DFT results

- Hf4C2TeSe [P-6m2, no. 187]: r2SCAN plasma frequency 3.29 eV, rms Fermi velocity 6.46 ×10⁵ m/s, resistivity times mean free path 30.4 ×10⁻¹⁶ Ω m², lowest plasma frequency 2.56 eV, highest plasma frequency 3.60 eV, resistivity times mean free path along best axis 25.0 ×10⁻¹⁶ Ω m²
- Fe2CoB2 [Immm, no. 71]: r2SCAN plasma frequency 5.19 eV, rms Fermi velocity 3.58 ×10⁵ m/s, resistivity times mean free path 7.85 ×10⁻¹⁶ Ω m², lowest plasma frequency 4.47 eV, highest plasma frequency 5.83 eV, resistivity times mean free path along best axis 6.23 ×10⁻¹⁶ Ω m²
- A15 Nb3Sb: r2SCAN plasma frequency 2.35 eV, rms Fermi velocity 3.47 ×10⁵ m/s, resistivity times mean free path 32.5 ×10⁻¹⁶ Ω m²
- Ca3MgGa2 [P4/mmm, no. 123]: r2SCAN plasma frequency 5.03 eV, rms Fermi velocity 7.01 ×10⁵ m/s, resistivity times mean free path 14.5 ×10⁻¹⁶ Ω m², lowest plasma frequency 4.60 eV, highest plasma frequency 5.23 eV, resistivity times mean free path along best axis 13.6 ×10⁻¹⁶ Ω m²
- Ba5Ga2Sn [I4/mcm, no. 140]: r2SCAN plasma frequency 1.68 eV, rms Fermi velocity 3.00 ×10⁵ m/s, resistivity times mean free path 57.2 ×10⁻¹⁶ Ω m², lowest plasma frequency 0.94 eV, highest plasma frequency 1.94 eV, resistivity times mean free path along best axis 42.8 ×10⁻¹⁶ Ω m²
- Nb2RuZn3 [P6_3/mmc, no. 194]: r2SCAN plasma frequency 2.97 eV, rms Fermi velocity 2.52 ×10⁵ m/s, resistivity times mean free path 15.6 ×10⁻¹⁶ Ω m², lowest plasma frequency 2.85 eV, highest plasma frequency 3.19 eV, resistivity times mean free path along best axis 13.3 ×10⁻¹⁶ Ω m²
- Sc3In3TiSe8 [R-3m, no. 166]: r2SCAN+rVV10 plasma frequency 0.89 eV, rms Fermi velocity 2.73 ×10⁵ m/s, resistivity times mean free path 202 ×10⁻¹⁶ Ω m², lowest plasma frequency 0.83 eV, highest plasma frequency 1.01 eV, resistivity times mean free path along best axis 194 ×10⁻¹⁶ Ω m²
- SrScPt2Zn2 [P-3m1, no. 164]: r2SCAN plasma frequency 4.66 eV, rms Fermi velocity 4.79 ×10⁵ m/s, resistivity times mean free path 12.6 ×10⁻¹⁶ Ω m², lowest plasma frequency 2.81 eV, highest plasma frequency 5.35 eV, resistivity times mean free path along best axis 10.0 ×10⁻¹⁶ Ω m²
- Sc5Al2As [I4/mcm]: r2SCAN plasma frequency 1.79 eV, rms Fermi velocity 2.04 ×10⁵ m/s, resistivity times mean free path 33.7 ×10⁻¹⁶ Ω m², lowest plasma frequency 1.78 eV, highest plasma frequency 1.83 eV, resistivity times mean free path along best axis 33.3 ×10⁻¹⁶ Ω m²
- Mn2AgZn9 [P4/mmm]: r2SCAN plasma frequency 3.82 eV, rms Fermi velocity 5.06 ×10⁵ m/s, resistivity times mean free path 19.1 ×10⁻¹⁶ Ω m², lowest plasma frequency 3.50 eV, highest plasma frequency 3.97 eV, resistivity times mean free path along best axis 18.5 ×10⁻¹⁶ Ω m²
- Ag7Zn2Ga2 [Imm2, no. 44]: r2SCAN plasma frequency 6.51 eV, rms Fermi velocity 10.2 ×10⁵ m/s, resistivity times mean free path 12.5 ×10⁻¹⁶ Ω m², lowest plasma frequency 5.98 eV, highest plasma frequency 7.39 eV, resistivity times mean free path along best axis 10.2 ×10⁻¹⁶ Ω m²
- Y2MgRuC [P4/mmm, no. 123]: r2SCAN plasma frequency 3.07 eV, rms Fermi velocity 5.00 ×10⁵ m/s, resistivity times mean free path 27.0 ×10⁻¹⁶ Ω m², lowest plasma frequency 2.91 eV, highest plasma frequency 3.37 eV, resistivity times mean free path along best axis 24.1 ×10⁻¹⁶ Ω m²
- La2ZnP [Cmcm, no. 63]: r2SCAN+rVV10 plasma frequency 2.57 eV, rms Fermi velocity 3.01 ×10⁵ m/s, resistivity times mean free path 24.9 ×10⁻¹⁶ Ω m², lowest plasma frequency 1.04 eV, highest plasma frequency 3.12 eV, resistivity times mean free path along best axis 17.8 ×10⁻¹⁶ Ω m²
- Ni6Pd2Pt [P4_2/mnm, no. 136]: r2SCAN plasma frequency 5.19 eV, rms Fermi velocity 3.72 ×10⁵ m/s, resistivity times mean free path 9.70 ×10⁻¹⁶ Ω m², lowest plasma frequency 4.88 eV, highest plasma frequency 5.33 eV, resistivity times mean free path along best axis 9.56 ×10⁻¹⁶ Ω m²
- V2CoRh [P4/mmm, no. 123]: r2SCAN plasma frequency 5.15 eV, rms Fermi velocity 3.52 ×10⁵ m/s, resistivity times mean free path 7.19 ×10⁻¹⁶ Ω m², lowest plasma frequency 3.86 eV, highest plasma frequency 5.69 eV, resistivity times mean free path along best axis 5.94 ×10⁻¹⁶ Ω m²
- HfCrCo [Amm2, no. 38]: r2SCAN plasma frequency 2.04 eV, rms Fermi velocity 1.61 ×10⁵ m/s, resistivity times mean free path 21.1 ×10⁻¹⁶ Ω m², lowest plasma frequency 1.74 eV, highest plasma frequency 2.24 eV, resistivity times mean free path along best axis 17.9 ×10⁻¹⁶ Ω m²
- Zr5AlSn3 [P6_3/mcm, no. 193]: r2SCAN plasma frequency 2.65 eV, rms Fermi velocity 2.95 ×10⁵ m/s, resistivity times mean free path 23.2 ×10⁻¹⁶ Ω m², lowest plasma frequency 1.92 eV, highest plasma frequency 3.69 eV, resistivity times mean free path along best axis 13.4 ×10⁻¹⁶ Ω m²
- Y3Ir2PdAl3 [P-62m, no. 189]: r2SCAN plasma frequency 3.94 eV, rms Fermi velocity 4.74 ×10⁵ m/s, resistivity times mean free path 16.1 ×10⁻¹⁶ Ω m², lowest plasma frequency 2.77 eV, highest plasma frequency 5.59 eV, resistivity times mean free path along best axis 7.89 ×10⁻¹⁶ Ω m²
- Sr3Bi2F [Pnma, no. 62]: r2SCAN+rVV10 plasma frequency 2.88 eV, rms Fermi velocity 7.03 ×10⁵ m/s, resistivity times mean free path 44.3 ×10⁻¹⁶ Ω m², lowest plasma frequency 0.17 eV, highest plasma frequency 4.96 eV, resistivity times mean free path along best axis 15.0 ×10⁻¹⁶ Ω m²
- Ag3RuF8 [C222, no. 21]: r2SCAN plasma frequency 0.45 eV, rms Fermi velocity 1.28 ×10⁵ m/s, resistivity times mean free path 361 ×10⁻¹⁶ Ω m², lowest plasma frequency 0.04 eV, highest plasma frequency 0.75 eV, resistivity times mean free path along best axis 136 ×10⁻¹⁶ Ω m²
- Ca2La3 [R-3m, no. 166]: r2SCAN plasma frequency 2.45 eV, rms Fermi velocity 3.09 ×10⁵ m/s, resistivity times mean free path 26.8 ×10⁻¹⁶ Ω m², lowest plasma frequency 2.37 eV, highest plasma frequency 2.60 eV, resistivity times mean free path along best axis 25.0 ×10⁻¹⁶ Ω m²
- Ca2InBi4 [I4/mmm, no. 139]: r2SCAN+rVV10 plasma frequency 6.24 eV, rms Fermi velocity 10.8 ×10⁵ m/s, resistivity times mean free path 14.6 ×10⁻¹⁶ Ω m², lowest plasma frequency 3.72 eV, highest plasma frequency 7.18 eV, resistivity times mean free path along best axis 11.7 ×10⁻¹⁶ Ω m²
- Nb2PtSe4S2 [C2/m, no. 12]: r2SCAN+rVV10 plasma frequency 2.16 eV, rms Fermi velocity 4.84 ×10⁵ m/s, resistivity times mean free path 55.3 ×10⁻¹⁶ Ω m², lowest plasma frequency 0.36 eV, highest plasma frequency 3.59 eV, resistivity times mean free path along best axis 21.0 ×10⁻¹⁶ Ω m²
- Mg3Pt4Sn [I4/mmm]: r2SCAN plasma frequency 5.59 eV, rms Fermi velocity 8.74 ×10⁵ m/s, resistivity times mean free path 15.4 ×10⁻¹⁶ Ω m², lowest plasma frequency 5.06 eV, highest plasma frequency 6.52 eV, resistivity times mean free path along best axis 11.9 ×10⁻¹⁶ Ω m²
- YGa2Al2 [I4/mmm]: r2SCAN plasma frequency 5.73 eV, rms Fermi velocity 7.65 ×10⁵ m/s, resistivity times mean free path 12.3 ×10⁻¹⁶ Ω m², lowest plasma frequency 5.33 eV, highest plasma frequency 6.46 eV, resistivity times mean free path along best axis 9.98 ×10⁻¹⁶ Ω m²
- HfAu6In [C2/m]: r2SCAN plasma frequency 4.10 eV, rms Fermi velocity 7.59 ×10⁵ m/s, resistivity times mean free path 23.5 ×10⁻¹⁶ Ω m², lowest plasma frequency 3.19 eV, highest plasma frequency 4.75 eV, resistivity times mean free path along best axis 17.6 ×10⁻¹⁶ Ω m²
- ZrNbMn2 [P4/mmm, no. 123]: r2SCAN plasma frequency 4.76 eV, rms Fermi velocity 4.08 ×10⁵ m/s, resistivity times mean free path 9.59 ×10⁻¹⁶ Ω m², lowest plasma frequency 3.58 eV, highest plasma frequency 5.25 eV, resistivity times mean free path along best axis 8.09 ×10⁻¹⁶ Ω m²
- LuNiPb [P-62m, no. 189]: r2SCAN plasma frequency 3.22 eV, rms Fermi velocity 4.82 ×10⁵ m/s, resistivity times mean free path 24.4 ×10⁻¹⁶ Ω m², lowest plasma frequency 1.71 eV, highest plasma frequency 5.02 eV, resistivity times mean free path along best axis 10.9 ×10⁻¹⁶ Ω m²
- V2Rh5Pt5 [C2/m, no. 12]: r2SCAN plasma frequency 3.58 eV, rms Fermi velocity 2.80 ×10⁵ m/s, resistivity times mean free path 12.0 ×10⁻¹⁶ Ω m², lowest plasma frequency 3.03 eV, highest plasma frequency 3.90 eV, resistivity times mean free path along best axis 9.83 ×10⁻¹⁶ Ω m²
- Ni2PdZn8 [Cmmm, no. 65]: r2SCAN plasma frequency 6.34 eV, rms Fermi velocity 7.64 ×10⁵ m/s, resistivity times mean free path 9.84 ×10⁻¹⁶ Ω m², lowest plasma frequency 6.08 eV, highest plasma frequency 6.76 eV, resistivity times mean free path along best axis 8.93 ×10⁻¹⁶ Ω m²
- Nb2V4Co3N3 [C2/c, no. 15]: r2SCAN plasma frequency 2.04 eV, rms Fermi velocity 1.63 ×10⁵ m/s, resistivity times mean free path 20.5 ×10⁻¹⁶ Ω m², lowest plasma frequency 1.73 eV, highest plasma frequency 2.20 eV, resistivity times mean free path along best axis 18.0 ×10⁻¹⁶ Ω m²
- CuHfZrS4 [Imma, no. 74]: r2SCAN plasma frequency 3.25 eV, rms Fermi velocity 4.61 ×10⁵ m/s, resistivity times mean free path 22.2 ×10⁻¹⁶ Ω m², lowest plasma frequency 3.10 eV, highest plasma frequency 3.44 eV, resistivity times mean free path along best axis 20.6 ×10⁻¹⁶ Ω m²